Calculations on the reaction O-H* + RuCp2 → O-Ru(C5H5)* + CpH (RuCp2 = bis(cyclopentadienyl)ruthenium) at a full inhibitor layer of acetic acid (bound by AcOH + OH* → C2H3O2* + H2O; 0.7 per nm²) on methylated amorphous SiO2 with 2.8 Si-CH3/nm² and 1.4 OH/nm² (model of SiOCH) (cell footprint 1.45 nm², gas pressure set to 10 Pa) with transition-state theory on optB88-vdW//r2SCAN+rVV10 (remark: not checked against measurements; one patch of a glass that a learned potential made; the slab may have a lower form; with estimated vibrations) yield a log10 of the net rate per site in s⁻¹, ignoring competing reactions (150 °C) of -21.6, a log10 of the net rate per site in s⁻¹, ignoring competing reactions (250 °C) of -16.6 and a log10 of the net rate per site in s⁻¹, ignoring competing reactions (350 °C) of -13.4. Calculations on gaseous MoCl3(PMe3) (name: trichloro(trimethylphosphine)molybdenum) with B2GP-PLYP-D3(BJ)//ωB97X-D3(BJ) (remark: a ground state's spin is unsure) yield an electronic energy of the doublet relative to the quartet of 0.04 eV. With HSE06 on r2SCAN+rVV10 geometries, we obtain for co-substituted antipolar Pbca-HfO2 with V at a cation fraction of 3.12% and N at an anion fraction of 1.56% (zero pressure, one Hf31VO63N SQS) (remark: not checked against measurements) a computed band gap (counting any defect levels) of 3.88 eV. Calculations on an In atom (bonded to 5 O; to 6 O without the defect; 2.35 Å from the defect) at an O vacancy (charge +2; the missing O was bonded to 2 In and 2 Zn; nearest metals Zn at 2.1 Å, In at 2.3 Å, In at 2.4 Å, Zn at 2.6 Å and Ga at 3.2 Å) in InGaZnO4 in the amorphous state with DFT (r2SCAN) (remark: not checked against measurements; a learned potential made the glass; without the cell's charged background, about 0.2 eV higher per unit of positive charge; with the core hole its sign may differ) yield an initial-state In 1s binding-energy shift (relative to its element's mean in the defect-free film) of 0.42 eV and an initial-state In 1s binding-energy shift (relative to the same atom without the defect) of 0.63 eV. With ωB97M-V//ωB97X-D3(BJ), we obtain for the reaction Si2H6(g) → 2 SiH3(g) (remark: not checked against measurements) a bond dissociation energy at 0 K of 3.29 eV. With PBEsol on r2SCAN+rVV10 geometries, we obtain for an orthorhombic (Pca2_1) Hf0.5Zr0.5O2(001) ferroelectric capacitor with Mo(110) electrodes at zero bias (8-cation-layer ordered-alloy film, bcc-Mo electrodes strained to the film lattice, monodomain, sharp interfaces, P relative to cubic fluorite, topmost cation layer fully substituted with La, 1/2 O vacancies at the top interface per cation in that layer, P pointing toward the top electrode) (remark: the same calculation in HSE06 missed its lab check) an electron barrier (interface that the polarization points away from) of 1.34 eV, an electron barrier (interface that the polarization points toward) of 1.29 eV, a hole barrier (interface that the polarization points away from) of 2.68 eV and a hole barrier (interface that the polarization points toward) of 2.73 eV. With HSE06 on r2SCAN geometries, we obtain for GaN (P63mc) at a doping level of 2.7×10²¹ cm⁻³ (6.25% substitution of N by Se) (neutral dopants arranged periodically, fixed undoped r2SCAN cell, without spin-orbit interaction) (remark: not checked against measurements; its carriers are neither clearly free nor bound; the conduction band edge is ill-defined) a shift on doping of the lowest level into which the conduction band edge splits of -0.657 eV, a spectral weight of the lowest level into which the conduction band edge splits of 62 %, a shift on doping of the second-lowest level into which the conduction band edge splits of 0.988 eV and a spectral weight of the second-lowest level into which the conduction band edge splits of 30 %. With rev-vdW-DF2 with spin-orbit coupling, we obtain for parallel-stacked 4-layer MoSe2 with an AbA BcB AbA BcB sequence (atomic planes listed from the bottom, A/B/C for anions and a/b/c for cations) (remark: not checked against measurements) a mean electrostatic potential at layer 2's atoms minus layer 1's (from the bottom) of -40.9 mV, a mean electrostatic potential at layer 3's atoms minus layer 2's (from the bottom) of 49.7 mV and a mean electrostatic potential at layer 4's atoms minus layer 3's (from the bottom) of -61.1 mV. With rev-vdW-DF2, we obtain for an ordered monolayer of the carboxylic acid C13H23F3O2 (R-COOH → RCOO* + H*, R = 12,12,12-trifluorododecyl, H* on a surface anion) on pristine (-111) facet of monoclinic-phase HfO2 (4.58 molecules/nm², 2 per cell) (remark: this kind of calculation missed its lab check; such tilts were far too large) a mean tilt of the tails from the surface normal of 39.5 degrees. Calculations on the gas-phase reaction BH2Et → BHEt + H with ωB97M-V//PBE0-D3(BJ) (remark: not checked against measurements) yield a bond dissociation enthalpy at 298 K of 438.8 kJ/mol, a Gibbs energy of reaction at 298 K and 1 bar of 403 kJ/mol, a Gibbs energy of reaction at 500 K and 1 bar of 379 kJ/mol and a Gibbs energy of reaction at 700 K and 1 bar of 353 kJ/mol. Calculations on Au on C's site in 4H-SiC (P63mc) (4H polytype, hexagonal (h) C site, charge +3) with r2SCAN + T-matrix (remark: not checked against measurements; the defect's scattering is probably a little low; a weak resonance can come from the cell's size) yield a resonant phonon-scattering frequency of 2.3 THz. With RPBE//r2SCAN+rVV10, we obtain for the reaction Br* + H* → HBr(g) (recombinative desorption) at neighbouring atoms of two dimers in one row (Si-Br and Ge-H) on Si(001)-(2×1), bare except at the reaction site (A = 2.36 nm² per surface cell) (remark: not checked against measurements; a state with two lone dangling bonds may have a lower, spin-polarized form) a reaction energy (to the separated products) of 1.55 eV. Calculations on gaseous GaMe(CF3) (name: methyl(trifluoromethyl)gallium) with ωB97M-V without VV10//ωB97X-D3(BJ) (remark: not checked against measurements) yield a mean static electronic polarizability of 9.51 Å³. With HSE06 ΔSCF on r2SCAN geometries, we obtain for Sn substituting for Mg in MgO (charge 0, atom: Sn with 6 O at 2.30 to 2.31 Å, part of the defect) (remark: such values missed their lab check, which had only other elements) a core-level Sn 3d binding-energy shift (relative to Sn on Mg's site at charge +2) of -2.70 eV. Calculations on the gas-phase dissociation BH2(NMe2) → BH2 + NMe2 with r2SCAN-D4//ωB97X-D3(BJ) (remark: not checked against measurements) yield a bond dissociation energy at 0 K of 5.32 eV. Calculations on gaseous Zn(NMe2)2 with PBE0-D3(BJ) yield a Zn-N distance (centre to ligand) of 1.789 Å, an intrinsic atomic orbital charge on the central Zn of 1.35 e and a Bader charge on the central Zn of 1.06 e. With RPBE, we obtain for diffusion of the W self-interstitial along the (114)[1-10] symmetric tilt grain boundary in C11b WSi2 (remark: not checked against measurements; a path might leave an antisite behind) a migration barrier (along [1-10]) of 2.12 eV, a migration barrier (along [22-1]) of 2.34 eV, a migration barrier in the easiest direction minus the bulk's of 0.57 eV and a migration barrier in the easiest direction minus the bulk's, plus the segregation energy of -4.95 eV. Calculations on the second transition state in the aqueous cleavage of the Ge-Cl bond of Ge(OH)3-Cl by HF (3 further explicit waters, etchant at 1 mol/L, associative path; at this point: H transfer) with B3LYP-D4/C-PCM yield a Ge-Cl distance (bond to the leaving group) of 2.202 Å and a magnitude of the imaginary frequency of 537 cm-1. With TASK, we obtain for an O vacancy near the interface of amorphous Al2O3 on amorphous In3GaZn2O8 (5.2 Å into the amorphous Al2O3 from interface 1) (remark: one site in one model; one charge is only metastable; a nearby site is lower; a lower state of another sort isn't counted; a lower structure may be missing; the same calculation in HSE06 missed its lab check) a transition level above valence band of amorphous In3GaZn2O8 (+2/+1) of 3.00 eV and a transition level above valence band of amorphous In3GaZn2O8 (+2/0) of 2.81 eV. Calculations on the reaction O-H* + MoOCl4 → O-MoCl4(OH)* on amorphous WO3, OH coverage 4.1 nm⁻² (native WOx model) (A = 1.46 nm² per cell) with HSE06-D3(BJ)//r2SCAN+rVV10 (remark: not checked against measurements; one patch of a glass that a learned potential made; other bonds change too) yield a reaction energy (from the separated reactants to the adsorbed products) of -0.35 eV. With harmonic transition-state theory on rev-vdW-DF2, we obtain for O–H bond scission in adsorbed OH on Ir(111) with an O precoverage of 5.8 × 10^14 cm⁻² (in-plane cell area 1.03 nm²) (remark: this method missed its lab check on clean surfaces' barriers; the barrier may be too high, as the path starts above the reactants' lowest state) a log10 of the forward rate constant in s⁻¹ (200 °C) of -0.9, a log10 of the forward rate constant in s⁻¹ (300 °C) of 1.5, a log10 of the forward rate constant in s⁻¹ (400 °C) of 3.1 and a log10 of the backward rate constant in s⁻¹ (300 °C, per site at unit coverages) of 3.1. Calculations on the gas-phase ion-pair formation e⁻ + Mo(PhEt)(CO)2 → Mo(PhEt)(CO)⁻ + CO⁺ + e⁻ (PhEt: ethylbenzene) with ωB97M-V//ωB97X-D3(BJ) (remark: not checked against measurements) yield a thermochemical threshold energy at 0 K of 15.48 eV. With HSE06 on r2SCAN geometries, we obtain for Ca interstitial in a-AlN (in charge state +2, mean value across supercells) (remark: not checked against measurements; a learned potential made the glass; a lower path may be missing) a barrier to migrate 10 Å from its lowest site of 3.43 eV. Calculations on W on Ga's site with added H near the interface of amorphous Al2O3 on amorphous InGa3Zn2O8 (0.6 Å into the amorphous InGa3Zn2O8 from interface 1) with HISS (remark: one site in one model; one charge is only metastable; the glass itself may hold the carrier; the passivant doesn't stay bonded at the defect; includes a wider rearrangement of the stack; an unsure charge correction; the same calculation in HSE06 missed its lab check) yield a transition level above valence band of amorphous InGa3Zn2O8 (+4/+1) of 4.42 eV.